Computed values

TcNi (P4/mmm) / DFT (r2SCAN) / bulk modulus: 274 GPa
Co₇Si (No. 225) / DFT (r2SCAN) / bulk modulus: 204 GPa
LiZnSb (F-43m) / DFT (r2SCAN) / bulk modulus: 47 GPa
layered LiRhO2 (R-3m) / DFT (r2SCAN) / bulk modulus: 135 GPa
BaO₄SiSr (No. 11) / DFT (r2SCAN) / bulk modulus: 58 GPa
Mo₂S₂Sb (No. 11) / DFT (r2SCAN) / bulk modulus: 86 GPa
CrB-type SiY / DFT (r2SCAN) / bulk modulus: 93 GPa
FeO₄Ta (No. 109) / r2SCAN+U / bulk modulus: 222 GPa